Computed values

Task: estimate the DFT (PBEsol) result for AgAlSTe (Cc) (remark: doubtful).
Answer: mean high-frequency relative permittivity 7.767 and long-wavelength index of refraction (isotropic average) 2.787

Q: What does DFT (PBEsol) give for Co₄GeSi₃V₄ (P4̄3m) (remark: doubtful)?
A: The mean high-frequency relative permittivity is 28.14 and the long-wavelength index of refraction (isotropic average) is 5.305.

Q: What does DFT (PBEsol) give for AlIn₃N₆Sc₂ (P31m)?
A: The mean high-frequency relative permittivity is 6.663, the onset energy of strong light absorption (abs. coeff. 10/μm) is 3.083 eV, the R(589 nm) is 22.65 %, the optical constant n at 589 nm is 2.797, the optical constant n at 193 nm is 1.919 and the extinction coefficient at 193 nm is 1.854.

Task: estimate the SG4 result for AgAuS₂ (P2₁/c) (remark: doubtful).
Answer: mean high-frequency relative permittivity 12.49 and long-wavelength index of refraction (isotropic average) 3.534